Computed values

r2SCAN run on AlGa2Sb3 (space group Pmm2) finished: unit-cell edge length a = 4.351 Å, cell parameter along the b axis = 13.05 Å, lattice parameter c = 6.136 Å
r2SCAN run on Cu2O (space group P43212), (101)-oriented surface, thickness t = 3.5 Å finished: D(E) averaged from about 0.2 eV below to about 0.2 eV above EF = 0.666 states/eV per atom
r2SCAN run on Nb2CSb (space group R-3m), (11-20) surface, 11.4 Å film finished: D(E) averaged from about 0.2 eV below to about 0.2 eV above EF = 0.642 states/eV per atom
MACE-MPA-0 (machine-learned potential) run on O4Pb3 (space group Pbam), zinc-on-lead substitution (site 2 of 2), substitution level 1/12 finished: ΔE_sub = 0.08 eV
SevenNet-0 (machine-learned potential) run on AlMoSb (space group I4mm) (remark: without LO-TO splitting) finished: highest Γ-point phonon frequency = 265 cm^-1
r2SCAN run on AsBeHSr (space group P4/nmm), neutral hydrogen vacancy, 32-atom supercell, elemental reference states finished: formation energy E_f = 1.59 eV
r2SCAN run on Co4Sb2Sc (space group P42/mnm), (100)-oriented surface, thickness t = 3.6 Å finished: mean nearest-neighbour (NN) spacing = 2.389 Å, film thickness t from the outermost nuclear positions = 3.079 Å, smallest interatomic separation = 2.207 Å
LDA run on MgSn2 (space group R32), indium-on-magnesium substitution, substitution level 1/8 (remark: doubtful) finished: D(E) averaged from about 0.4 eV below to about 0.4 eV above EF = 0.416 states/eV per atom
r2SCAN run on ordered SnS0.2Se0.8 (space group I4/mmm) finished: volume = 26.7 A^3/atom
HSE06 run on Mn2RuSn (space group F-43m), (110)-oriented surface, thickness t = 4.3 Å finished: WF = 4.25 eV
r2SCAN run on Au2Ga5 (space group C2/c), (001)-oriented surface, thickness t = 4.9 Å finished: WF = 4.49 eV
HSE06 run on TiTa5NiPt (space group Pmm2) finished: volume = 16.5 A^3/atom
optPBE-vdW run on ordered Ga0.8Al0.2P0.6Sb0.4 (space group Cm), (010)-oriented surface, thickness t = 4.0 Å finished: VBM depth below vacuum = 5.43 eV
HSE06 run on Mg2HfIn (space group P4/mmm), neutral In-on-Mg antisite, 32-atom cell, from the pure elements (remark: doubtful: it includes the strain energy of another functional's geometry) finished: formation energy E_f = -0.49 eV
PBEsol run on Fe5GaV4 (space group P4/mmm), (110)-oriented surface, thickness t = 8.0 Å finished: net magnetic moment μ = 0.00 Bohr magnetons per atom
r2SCAN run on Ag5Sc4Zr (space group P4/mmm), (101)-oriented surface, thickness t = 9.9 Å finished: D(E) averaged from about 0.2 eV below to about 0.2 eV above EF = 1.002 states/eV per atom
r2SCAN+SOC run on AgPtY2 (space group P4/mmm), neutral yttrium-on-platinum antisite, 32-atom supercell finished: D(E) averaged from about 0.4 eV below to about 0.4 eV above EF = 0.653 states/eV per atom
r2SCAN+rVV10+SOC run on GaGe7Ti4 (space group C2), lead-on-germanium substitution (site 1 of 5), substitution level 1/28 finished: D(E) averaged from about 0.4 eV below to about 0.4 eV above EF = 0.284 states/eV per atom
PBEsol run on CuGa2LaPt4 (space group C2/m) finished: D(E) averaged from about 0.4 eV below to about 0.4 eV above EF = 0.424 states/eV per atom
HISS run on AgBr6Fr2La (space group Fm-3m) finished: computed largest energy gap near the Fermi level = 5.081 eV, computed HOMO-LUMO gap = 5.081 eV
PBEsol run on Ir4Nb3Zn (space group P4/mmm), nickel-on-iridium substitution (next to 4 Ir and 8 Nb), substitution level 1/16 finished: D(E) averaged from about 0.4 eV below to about 0.4 eV above EF = 0.772 states/eV per atom
r2SCAN run on Al2Se3 (space group Imm2) finished: computed minimum direct band gap = 2.006 eV [observed: Al2Se3 (wurtzite, P63mc): band gap 3.1 eV (298 K)]
N12 run on ordered Hf0.5Zr0.5S1.5Te0.5 (space group P2/m), antimony-on-hafnium substitution (4-fold site), substitution level 1/4 (remark: doubtful) finished: total spin magnetic moment of the cell = 0.075 μB, maximum spin magnetic moment on a single atom = 0.008 μB
r2SCAN run on Mg2Cd2STe3 (space group P1), Bi substituting for Te (next to 3 Cd and 1 Mg), 1 in 12 finished: ΔE_sub = 2.28 eV